DFT results

According to HSE, Ga_As in monoclinic As2Se3 (on the 4e site with 3 Se neighbours at a mean 2.42 Å) (remark: a further charge may be stable) has an only stable charge of 0.00 e.
At the PW6B95-D3(BJ)//ωB97X-D3(BJ) level, the metathesis reaction Rh(CH2CHCH2)3 + SiH2Cl2 → Rh(CH2CHCH2)2Cl + SiH2ClCH2CHCH2 in the gas phase (remark: not checked against measurements) shows a reaction enthalpy at 298 K of 41.6 kJ/mol.
According to r2SCAN molecular dynamics, one impact of a neutral 35 eV Ar atom on clean W(110) surface (incident along the normal, on a line that passes 0.87 Å from W at the top and 0.84 Å from W 2.1 Å below the top, slab at 0 K, depths below the host's highest atom, negative above it) (remark: one trajectory, not a mean) has a gain in potential energy (at 29 fs) of 17.98 eV, a gain in potential energy (at 36.6 fs) of 10.19 eV, a gain in potential energy (at 51.9 fs) of 7.38 eV, a gain in potential energy (at 65.2 fs) of 7.50 eV, a gain in potential energy (at 71.8 fs) of 7.12 eV and a gain in potential energy (at 84.8 fs) of 8.25 eV.
According to r2SCAN+rVV10//rev-vdW-DF2, *C2H5 → *CH3 + *CH2 on the Al-terminated (110) facet of Al3Ti (remark: not checked against measurements) has a reaction energy (each species adsorbed separately) of 0.12 eV.
According to r2SCAN+rVV10, initially bare NiAl(110), after adsorbing 26.0 H per nm² (0.92 nm² cell) (remark: a rebuilt layer, which a real surface needn't reach) has a mean Bader charge before the modification (lifted surface Al bonded to 4 H of the added atoms) of 1.51 e, a mean Bader charge after the modification (lifted surface Al bonded to 4 H of the added atoms) of 2.31 e, a mean length of the intact back bonds to Ni before the modification (lifted surface Al bonded to 4 H of the added atoms) of 2.482 Å and a mean length of the intact back bonds to Ni after the modification (lifted surface Al bonded to 4 H of the added atoms) of 2.414 Å.
At the a collision-limit estimate on ωB97M-V//PBE0-D3(BJ) level, the gas-phase reaction ZnCl(acac) → ZnCl + acac (acac: acetylacetonato) (remark: not checked against measurements) shows a log10 of an upper bound on the high-pressure rate constant in s⁻¹ (200 °C) of -24.7, a log10 of an upper bound on the high-pressure rate constant in s⁻¹ (300 °C) of -16.9 and a log10 of an upper bound on the high-pressure rate constant in s⁻¹ (400 °C) of -11.5.
According to rev-vdW-DF2//r2SCAN+rVV10, SiMe3(NMe2) adsorbed on bare Cu2O(111) (coverage 0.81 per nm², intact) (remark: not checked against measurements; the surface is metastable, as it has a lower form) has an adsorption energy (negative if bound) of -1.58 eV.
According to DD-PBE0 on HSE06 geometries, the N_C–Vac_Si complex in 4H-SiC (4H polytype, charge -1, spin 1, on the hexagonal site of C and the quasi-cubic site of Si, about Cs symmetry, nucleus: Si with 4 C at 1.82 to 1.90 Å, 1.82 Å from the atom with the most spin, mean of 2 alike, the higher in isotropic coupling's size of 2 such) (remark: the isotropic part lacks core polarization) has an isotropic ²⁹Si hyperfine coupling a of 13.2 MHz and an axial ²⁹Si hyperfine coupling b (A∥ = a + 2b) of -0.33 MHz.
According to optB88-vdW//rev-vdW-DF2, the reaction SiF* → F* + Si* on Si-terminated tetragonal WSi2(112) (remark: not checked against measurements; the surface itself rearranges) has a reaction energy (each species adsorbed separately) of -0.65 eV.
At the rev-vdW-DF2//r2SCAN+rVV10 level, (benzene)(1,3-cyclohexadiene)ruthenium adsorbed on β-Si3N4(0001) with 6.0 F and 6.0 NH per nm² (coverage 0.67 per nm², intact) (remark: not checked against measurements) shows an adsorption energy (negative if bound) of -0.55 eV.
At the GGA-PBEsol level, wurtzite-structure GaN with 50% of its cation sites occupied by Gd (stress-free, one quasi-random Ga24Gd24N48 cell) (remark: not checked against measurements) shows a lattice constant a of 3.575 Å and a lattice constant c of 5.281 Å.
According to ωB97M-V/SMD//B3LYP-D4, the Si(OSiH3)3-NHSiH3 + F⁻ reaction in water (Si–N cleavage, silicon oxynitride cluster model) (3 further explicit waters, etchant at 1 mol/L, associative path) (remark: this method missed its lab check; ωB97M-V's Si-N barriers are far below those from measured etch rates) has a Gibbs energy barrier at 25 °C (largest rise from the reactants or any minimum reached first) of 83.8 kJ/mol, a log10 of the Eyring rate per bond in s⁻¹ (25 °C, 1 mol/L of etchant) of -1.9 and a log10 of the second-order Eyring rate constant per bond in L mol⁻¹ s⁻¹ (25 °C, dilute limit) of -1.9.
According to r2SCAN+rVV10, Gd-doped rutile TiO2 with 2 Gd replacing Ti and 1 O vacancy per 16 formula units (lowest arrangement found, stress-free, space group P1, the ideal rutile cell's axes a ≤ b) (remark: not checked against measurements; the rutile cell is partly reconstructed; the rutile cell can't hold a distortion that may lower it; the cell is polar, so this may be a frozen ferroelectric's response; undoped rutile TiO2 comes out much too soft; includes local shifts around the defects) has an ionic polarization from formal charges of 12.4 μC/cm².
According to PBE0-D3(BJ), gaseous cyclo[C(CH(CH3)2)CH2CH2C(CH3)CHCH] has a dipole moment of 0.68 D, a HOMO energy of -5.70 eV, a computed HOMO-LUMO gap of 5.22 eV, a zero-point energy of 617.3 kJ/mol and a standard entropy at 298 K of 418 J/(mol K).
At the r2SCAN on HSE06 geometries level, Sn on Hf's site next to interstitial H in monoclinic HfO2 (space group P21/c) (charge 0, spin 1/2, about C1 symmetry, nucleus: Hf with 7 O at 2.06 to 2.23 Å, 3.95 Å from the atom with the most spin) (remark: this charge is never the stable one) shows a net spin on the atom (in its Voronoi cell) of 0.008 electrons.
According to RPBE ΔSCF on r2SCAN+rVV10 geometries, a B atom (in BH2; bonded to 2 H, and to O and 3 Ru of the surface) of reacted BH3 (split into BH2 (on O and Ru) and H (on Ru)) on Ru(0001), with a quarter layer of O in hcp hollows (2×2) (coverage 0.99 per nm²) (remark: its lab check passed, but had no case like this; other products may be lower) has a core-level B 1s binding energy (from the Fermi level, calibrated to one measured line) of 189.94 eV.
According to scalar-relativistic PBE0, the isolated neutral F–Mo diatomic system (lowest electronic state found, relative to the separate atoms) (remark: not checked against measurements) has an interaction energy (0.2 Å apart) of 7218.5 eV, an interaction energy (0.25 Å apart) of 4511.0 eV, an interaction energy (0.3 Å apart) of 2940.6 eV, an interaction energy (0.35 Å apart) of 1998.3 eV, an interaction energy (0.4 Å apart) of 1412.1 eV and an interaction energy (0.45 Å apart) of 1030.5 eV.
According to binary-encounter-Bethe (BEB) theory on Hartree-Fock orbitals with an ωB97M-V threshold, gaseous Mn(OAc) (name: (acetato)manganese) (remark: not checked against measurements; Hartree-Fock's electronic state may differ from DFT's) has a total electron-impact ionization cross section at 8 eV of 0.182 Å², a total electron-impact ionization cross section at 10 eV of 0.619 Å², a total electron-impact ionization cross section at 12 eV of 0.977 Å², a total electron-impact ionization cross section at 15 eV of 1.74 Å², a total electron-impact ionization cross section at 20 eV of 3.49 Å² and a total electron-impact ionization cross section at 30 eV of 6.42 Å².
According to LDA on r2SCAN+rVV10 geometries, a tetragonal P4mm KNbO3(001) slab between two Co-terminated CoAl(001) contacts held at the same potential (17 cation planes thick, ending in NbO2, CsCl-type CoAl strained to fit the film, abrupt single-domain model) (remark: the same calculation in HSE06 missed its lab check; sensitive to the k-mesh; carriers spilled into the film in r2SCAN+rVV10, so barriers and fields reflect a pinned band edge, not the interface) has an electron barrier (interface that the polarization points away from) of 0.31 eV, an electron barrier (interface that the polarization points toward) of -0.38 eV, a hole barrier (interface that the polarization points away from) of 1.21 eV and a hole barrier (interface that the polarization points toward) of 1.89 eV.
At the optB88-vdW//rev-vdW-DF2 level, adsorbed HCOO on a molybdenum (110) surface already covered with 1.7 ethylbenzene molecules per square nanometer (1.75 nm² cell, PhEt: ethylbenzene) (remark: the same calculation in rev-vdW-DF2 missed its lab check on clean surfaces; the search may have missed a lower arrangement of the layer) shows a formation energy (against H2O(g), CH4(g) and H2(g)) of -0.38 eV.
At the optB88-vdW//rev-vdW-DF2 level, CH3C(CH)NC adsorbed on NiSi(111) exposing both Ni and Si atoms (remark: the same calculation in rev-vdW-DF2 missed its lab check; the surface itself rearranges) shows a formation energy (against CH4(g), NH3(g) and H2(g)) of 4.70 eV.
According to r2SCAN-D4//ωB97X-D3(BJ), the gas-phase dissociative ionization e⁻ + MeOCH2CH2OMe → CH3OCH2CH2OCH2 + H⁺ + 2 e⁻ (parent molecule: 1,2-dimethoxyethane) has a thermochemical threshold energy at 0 K of 17.48 eV.
According to HSE06 + transition-state theory with r2SCAN prefactors, amorphous gallium zinc oxide (Ga:Zn = 1:1 in atomic ratio) with interstitial hydrogen (162-atom sample no. 5) (remark: a learned potential made the glass; the activation energy is too high, to judge by measurements) has an activation energy of the defect's diffusivity (charge +1, 100 to 400 °C) of 0.98 eV and a log10 of the diffusivity's Arrhenius prefactor in cm²/s (charge +1, 100 to 400 °C) of -2.2.
According to r²SCAN, a Ga atom (neighbours O at 1.88, 1.88, 1.96 and 2.00 Å; nearest metal In at 3.00 Å; 2.04 Å from the defect) at an O vacancy (charge +1; the missing O was bonded to 1 In and 2 Ga; nearest metals In at 2.0 Å, Ga at 2.0 Å, Ga at 3.1 Å, Ga at 3.1 Å and Ga at 3.5 Å) in amorphous In-Ga mixed oxide with a molar In-to-Ga ratio of 1:5 (remark: a learned potential made the glass; this form is never the stable one in HSE06) has a net s spin on the atom (in its PAW sphere) of 0.052 electrons, a net p spin on the atom (in its PAW sphere) of 0.055 electrons and a net d spin on the atom (in its PAW sphere) of 0.011 electrons.